DFT results

NiSi (nickel monosilicide) in Pnma, #62, vacancy-mediated Pd diffusion, on Si's site, paired with a vacancy of Si, axes b < a < c; DFT-r2SCAN; q_Bader(Pd) at the transition state: -0.58 e; m_Pd at the TS: 0.0 μB; relaxation volume at the saddle point: 3.6 Å3; shortest Pd–Si separation in the transition-state geometry: 2.23 Å; shortest Pd–Ni separation in the transition-state geometry: 2.46 Å
reaction SI2(g) → SI(g) + I(g); r²SCAN-D4//ωB97X-D3(BJ) (remark: not checked against measurements); bond cleavage energy at 0 K: 1.54 eV
Yb-substituted wurtzite AlN (16.7% cation-site substitution), stress-free, one quasi-random Al40Yb8N48 cell, single domain; DFT-HSE06 (remark: not checked against measurements); C11: 329 GPa; C12: 140 GPa; C13: 122 GPa; C33: 286 GPa; C44: 102 GPa
Ru(0001) (clean surface), HfCl4 adsorbed on a full inhibitor layer of C6H6 (bound by C6H6 → C6H6*; 2.5 per nm²), 1.57 nm² cell; r²SCAN+rVV10 (remark: not checked against measurements); non-dissociative adsorption energy (negative if bound): -0.58 eV
polar orthorhombic (Pca21) HfO2, (011) film at -3% biaxial strain; r²SCAN+rVV10 (remark: not checked against measurements); mean static dielectric constant at fixed strain: 19.9; low-frequency dielectric constant along the growth direction at constant strain: 21.8; average ion-clamped dielectric constant ε∞: 4.76; κ along the long axis a (static, fixed strain): 17.0; b-axis static k value at fixed strain: 21.8; static k value along the polar c axis at fixed strain: 20.9
decomposition of surface-bound AlHI2 to surface-bound AlI2 and hydrogen adatom on Cu(111); harmonic transition-state theory on r²SCAN+rVV10//rev-vdW-DF2 (remark: the same calculation in rev-vdW-DF2 missed its lab check on barriers); 200 °C forward rate constant, log10(k/s⁻¹): 10.0; 300 °C forward rate constant, log10(k/s⁻¹): 10.5; 400 °C forward rate constant, log10(k/s⁻¹): 10.9; log10 of the backward rate constant in site⁻¹ s⁻¹ at 300 °C and unit coverages: 11.9; log10 of the reactive sticking probability at 300 °C: 0.0
diamond-cubic Ge in Fd-3m, In on Ge's site, in the growth that favours it most, with chemical potentials relative to the elements of 0 eV for In and 0 eV for Ge; r²SCAN with HSE06 band edges (remark: an unsure finite-size correction; not checked against measurements); defect formation energy ΔHD,q (q = 0, EF = EV): 0.80 eV; defect formation energy ΔHD,q (q = -1, EF = EV): 0.85 eV; energy of defect formation with the Fermi level at the gap centre: 0.48 eV
the gas-phase reaction Sn(Me-amd)2 → Sn(Me-amd) + Me-amd, Me-amd: N,N'-dimethylacetamidinato; PBE0-D3(BJ) (remark: not checked against measurements); bond dissociation enthalpy at 298 K: 287.1 kJ mol⁻¹; ΔS(298 K, 1 bar) for the reaction: 188 J/(mol K)
a shorted capacitor of wurtzite ZnO (0001) between N-ended TaN(111) electrodes, 8 cation planes thick, rock-salt TaN strained to fit the film, abrupt single-domain model; LDA on r²SCAN+rVV10 geometries (remark: the same calculation in HSE06 missed its lab check; an electrode reconstructed; sensitive to the k-mesh; carriers spilled into the film in r2SCAN+rVV10, so barriers and fields reflect a pinned band edge, not the interface); electron Schottky barrier height with polarization pointing away from the interface: -0.95 eV; φBn at the interface where P points from the film into the electrode: -0.36 eV; hole barrier Φh at the interface with negative bound polarization charge: 1.71 eV; p-type SBH (polarization into the interface): 1.12 eV
polar orthorhombic (Pca21) Hf0.5Zr0.5O2 with Si on 6.25% of the cation sites and uncompensated vacancies on 1.56% of the O sites, stress-free, one quasi-random Hf15Zr15Si2O63 cell, single domain, axis 1 the long one and 3 along the polarization as counted from fluorite; DFT-r2SCAN (remark: not checked against measurements; the polar phase is strongly distorted); C44: 77 GPa; C55: 20 GPa; C66: 87 GPa
wurtzite gallium mononitride in P63mc, #186, complex formed by a vacancy on the Ga sublattice and F on the N site (VGa–FN), charge 0, spin 1/2, about C1 symmetry, nucleus: Ga with 4 N at 1.92 to 1.95 Å, 1.92 Å from the atom with the most spin; PBEsol on HSE06 geometries; e²qQ/h for ⁶⁹Ga: -11.3 MHz; net unpaired spin inside the atomic Voronoi polyhedron: -0.001 electrons
amorphous fluorinated silicon oxide (SiOF) with 7 at.% fluorine (simulation cell Si36F8O68), reaction Si-F + HBr → Si-Br + HF of one molecule with one Si-F bond, lowest found in a search over such bonds; r²SCAN on r²SCAN+rVV10 geometries (remark: the same calculation in r2SCAN+rVV10 missed its lab check on reaction energies; the glass is a bond-switching model); reaction energy (relative to the gas-phase molecule and pristine glass, by-product in the gas phase, negative if exothermic): 0.63 eV